When silicon atoms randomly occupying chromium lattice sites in trichromium silicide (Pm$\bar{3}$n, #223) (8% of Cr sites or 6.2 defects per 100 total sites, initial magnetic moments parallel) is calculated with DFT (PBEsol), the typical distance from Si to the nearest Si is 2.52 Å, the typical distance from Si to the nearest Cr is 2.47 Å and the typical distance from Cr to the nearest Cr is 2.22 Å.
We ran CCSD(T)//ωB97X-D3(BJ) on the gas-phase dissociative ionization e⁻ + AlMe2(OPh) → AlMe2⁺ + OPh + 2 e⁻ (remark: not checked against measurements) and found that its thermochemical threshold energy at 0 K is 10.64 eV.
When AlH(CH$_{3}$)$_{2}$* → Al(CH$_{3}$)$_{2}$* + H* on Cl-precovered, Al-terminated Al$_{3}$Ti(110) (10.0 Cl/nm²) (cell cross-section 1.4 nm^2) is calculated with harmonic transition-state theory on RPBE//rev-vdW-DF2 (remark: the surface itself rearranges; an adsorbed state may be short-lived; the layer has a lower arrangement that the search missed; the barrier may be far too high, as the path may not begin at the reactant's lowest pose; the saddle has no imaginary mode on a rigid slab; may include a further rebuilding of the surface), the log10 of the forward rate constant in s⁻¹ (200 °C) is 9.5, the log10 of the forward rate constant in s⁻¹ (300 °C) is 10.0 and the log10 of the forward rate constant in s⁻¹ (400 °C) is 10.3.
When the reaction Mo(PhEt)2* → Mo(cyclo[C(CHCH3)CHCHCHCHCH])(PhEt)* + H* on Mo(321) (PhEt: ethylbenzene) is calculated with harmonic transition-state theory on r²SCAN+rVV10//rev-vdW-DF2 (remark: the same calculation in rev-vdW-DF2 missed its lab check on barriers; an adsorbate's ring lies on the surface, and has nearly left its metal), the log10 of the forward rate constant in s⁻¹ (200 °C) is 9.2, the log10 of the forward rate constant in s⁻¹ (300 °C) is 9.8 and the log10 of the forward rate constant in s⁻¹ (400 °C) is 10.2.
When the reaction Zr(acnac)3* + F* → Zr vacancy + ZrF(acnac)3(g) (acnac = 4-iminopent-2-en-2-olate) at a top Zr atom (originally bonded to 6 F; already out on the surface, 6.4 Å from its lattice site) on m-ZrO$_{2}$($\bar{1}$11) fluorinated to 18.0 F per nm² (reconstructed surface, 1.33 nm² cell) is calculated with RPBE//r²SCAN+rVV10 (remark: not checked against measurements; crowded by its periodic images; includes a rearrangement of the surface; the last uptake includes an O atom's return to its site; the surface has many rebuilt forms, and lower ones may exist; the surface is metastable, as it has a lower form), the desorption energy of the etch product is -0.31 eV.
When the gas-phase dissociative ionization e⁻ + Al(OH)(Me-amd)2 → Al(Me-amd)2⁺ + OH + 2 e⁻ (Me-amd: N,N'-dimethylacetamidinato) is calculated with ωB97M-V//ωB97X-D3(BJ) (remark: not checked against measurements), the thermochemical threshold energy at 0 K is 9.21 eV.
When a dangling bond of Si3≡Si• type near the Si(001)/SiO$_{2}$ interface (model 3) (0.8 Å into the Si from interface 2, total charge 0, reaction: Si• + HF → Si-F + H) is calculated with hybrid DFT (HSE06) (remark: one path at one site in one model; the released atom ends up bonded, not free; not checked against measurements), the forward barrier is 1.10 eV.
We ran harmonic transition-state theory on rev-vdW-DF2 on the elementary step Ru(cyclo[CH$_{2}$CHCHCHCHCH])(ads) → Ru(ads) + cyclo[CH$_{2}$CHCHCHCHCH](ads) on Ru(10$\bar{1}$5) at an O precoverage of 11.8 nm⁻² (cell cross-section 1.35 nm^2) (remark: this method missed its lab check on clean surfaces' barriers; the layer rearranges into a higher form than its reference, and a lower one may exist; an adsorbed state may be short-lived; the barrier may be too high, as the path starts above the reactants' lowest state; the search may have missed a lower arrangement of the layer; a lower path may have been missed; only an estimate, as no saddle converged) and found that its log10 of the backward rate constant in s⁻¹ (300 °C, per site at unit coverages) is 0.2.
When SiH$_{3}$N(C(CH$_{3}$)(NCH$_{3}$))(CH$_{3}$)* → SiH$_{2}$N(C(CH$_{3}$)(NCH$_{3}$))(CH$_{3}$)* + H* over ScSi(010), Sc/Si termination, axes c < a < b is calculated with harmonic transition-state theory on optB88-vdW//rev-vdW-DF2 (remark: the same calculation in rev-vdW-DF2 missed its lab check on barriers; it probably has a faster way to split), the log10 of the forward rate constant in s⁻¹ (200 °C) is 10.9, the log10 of the forward rate constant in s⁻¹ (300 °C) is 11.3, the log10 of the forward rate constant in s⁻¹ (400 °C) is 11.7, the log10 of the backward rate constant in s⁻¹ (300 °C, per site at unit coverages) is 8.1 and the log10 of the reaction probability per collision from the gas (300 °C) is 0.0.
When the V$_{\mathrm{Ge}}$ defect in hexagonal germanium(IV) oxide (total spin moment of 0 μB in the 0 charge state and 1 μB in the -1 charge state, with a metastable structure in the 0 charge state) is calculated with hybrid DFT (HSE06) (remark: a lower electronic state was found; it has rearranged away from the named sites; one charge is never the lowest (negative U); one vibration describes it poorly; from an extrapolated curve; such values missed their lab check), the Huang Rhys factor (charge -1, from the geometry of charge 0) is 76.
When InAlP$_{2}$ (P-4m2) doped with beryllium to 3.4×10²⁰ cm⁻³ (3.12% of the aluminum sites) (ordered alloy phase, periodic dopants in the neutral charge state, undoped r2SCAN lattice vectors, spin-orbit effects omitted) is calculated with DFT (r2SCAN) (remark: the same calculation in HSE06 missed its lab check), the optical effective mass along c (undoped host with as many holes in rigid bands) is 0.715 m_e and the optical effective mass perpendicular to c (undoped host with as many holes in rigid bands) is 0.541 m_e.
When the (Sn$_{\mathrm{Si}}$ + Al$_{\mathrm{Si}}$) complex in α-quartz silicon(IV) oxide (P3$_{2}$21, #154) (total magnetic moment 1 μB for q = 0 and 0 μB for q = -1) is calculated with DFT (r2SCAN) (remark: the pair isn't bound at some charges; such values missed their lab check), the effective phonon energy (charge 0, along the 0/-1 configuration coordinate) is 26 meV, the relaxation energy (charge -1, from the geometry of charge 0) is 0.89 eV, the Huang Rhys factor (charge -1, from the geometry of charge 0) is 20, the effective phonon energy (charge -1, along the 0/-1 configuration coordinate) is 32 meV and the emission width at 0 K (electron capture at charge 0) is 0.59 eV.
We ran HSE06+D3(BJ)//r²SCAN+rVV10 on a lone W adatom on pristine Ge(100) (asymmetric dimers, p(2×2) periodicity) (including reactions with the surface) (remark: the same calculation in r2SCAN+rVV10 missed its lab check; may include a change of the surface itself; an atom lies within the surface; it reacts with the surface, and a lower structure may well be missing) and found that its binding energy against the free atom (positive if bound) is 6.23 eV.
We ran binary-encounter-Bethe (BEB) theory on G0W0 levels//ωB97X-D3(BJ) on gaseous SnHCl3 (name: trichlorohydridotin) (remark: not checked against measurements) and found that its total electron-impact ionization cross section at 200 eV is 10.0 Å², its total electron-impact ionization cross section at 500 eV is 5.64 Å² and its total electron-impact ionization cross section at 1000 eV is 3.36 Å².
When N trapped at a vacancy of C in Mo2C (Pbcn) (N next to 6 Mo, including the vacancy's formation, N taken from N2 gas, removed C referred to the pure element) is calculated with r²SCAN+rVV10 on rescaled r²SCAN geometries (remark: not checked against measurements), the solution energy (without zero-point energy) is -0.54 eV and the solution energy (with zero-point energy from r2SCAN) is -0.52 eV.
When the etch step HBr(g) → Br (on 2 Ga) + H (on 1 O) (HBr splitting its H-Br bond, starting over Ga and O) on uncovered (010) surface of beta-phase Ga$_{2}$O$_{3}$ (supercell cross-section 1.37 nm²) is calculated with HSE06-D3(BJ)//r²SCAN+rVV10 (remark: not checked against measurements; the surface is metastable, as it has a lower form), the reaction energy (from the separated reactants to the product) is -2.85 eV and the energy of the same dissociation (from the separated reactants to its lowest product found, which may be bonded otherwise than in the equation) is -2.97 eV.
When a surface Ti atom (bonded to 5 O, and to F of the adsorbate; 0.7 Å below the adsorbate-free surface's top heavy atom; one of 2 alike) beside intact adsorbed ClF3 on clean (101)-oriented anatase-type TiO$_{2}$ surface (adsorbate coverage of 0.86 per nm²) is calculated with HSE06 ΔSCF on r²SCAN+rVV10 geometries (remark: its lab check passed, but had no case like this; at best metastable, as a reacted form is lower; less sure for a transition metal in a compound), the core-level Ti 2p3/2 binding-energy shift (relative to the substrate's own line) is -0.03 eV.
We ran HSE06//r²SCAN+rVV10 on silicon (100) surface, initially bare with p(2×2) buckled dimers, with 1.7 × 10¹⁴ N atoms/cm² adsorbed (1.18 nm^2 surface supercell) (remark: a rebuilt layer, which a real surface needn't reach; r2SCAN+rVV10 missed its lab check on level shifts) and found that its shift of the vacuum level from the unmodified surface (against the potential deep in the slab) is -0.10 eV.
When AlH2(acac) adsorbed on Al-terminated NiAl(100) (acac: acetylacetonate) is calculated with RPBE//rev-vdW-DF2 (remark: the same calculation in rev-vdW-DF2 missed its lab check on binding energies; a bond is so stretched that an adsorbate may be little more than its pieces), the harmonic free energy of adsorption at 10 Pa (200 °C) is -0.45 eV, the harmonic free energy of adsorption at 10 Pa (300 °C) is -0.13 eV and the harmonic free energy of adsorption at 10 Pa (400 °C) is 0.19 eV.
We ran PBE0-D3(BJ)/SMD//B3LYP-D4 on Si-O scission of Si(C$_{2}$H$_{5}$)(OH)$_{2}$-OSiH$_{3}$ by H2O aided by H$_{3}$PO$_{4}$ in water, modelling a low-k film or a silane-derived monolayer (with 3 extra explicit water molecules and 1 M etchant, via an associative route) (remark: this method missed its lab check) and found that its Gibbs energy of the product complex relative to the separated reactants (25 °C) is 28.9 kJ/mol.
When V_O near an interface of ZrO$_{2}$/SiO$_{2}$/Si(001) (0.1 Å deep in a-ZrO$_{2}$, measured from interface 3, the 2nd SiO$_{2}$/ZrO$_{2}$ interface, coordinated by 1 Si and 2 Zr) is calculated with HISS (remark: one site in one model; one charge is only metastable; the same calculation in HSE06 missed its lab check), the transition level above valence band of Si (+1/0) is -0.55 eV.
When the aqueous oxidation of the Si-Si bond of Si(OH)-Si at a corner of a ten-atom cage cut from silicon and capped with H, as on a (111) face (a cluster model of silicon) by H2O2 with F⁻ (nonconcerted oxidation, 3 additional explicit H₂O, 1 M preformed etchant complex) is calculated with ωB97M-V/SMD//B3LYP-D4 (remark: this method missed its lab check; in ωB97M-V/SMD it lies below a neighboring minimum, so is no barrier from that side), the Gibbs energy of the first transition state relative to the separated reactants (Si-O forms and H transfer, 25 °C) is 54.0 kJ/mol.
When BH$_{3}$* → BH$_{2}$* + H* on Rh(111) precovered with 1.3 hfac nm⁻² (1.57 nm² cell, hfac: hexafluoroacetylacetonate) is calculated with RPBE//rev-vdW-DF2, the activation barrier from the adsorbed reactant is 0.07 eV and the reverse activation barrier from the separately adsorbed products is 0.17 eV.
When the reaction Hf(CH3)2Cp2* → Hf(cyclo[CCHCHCHCH])(CH3)2(Cp)* + H* on Hf/N-terminated HfN(100) is calculated with rev-vdW-DF2 (remark: this method missed its lab check; the saddle has no imaginary mode on a rigid slab), the energy of the transition state relative to the gas-phase reactant is -0.40 eV.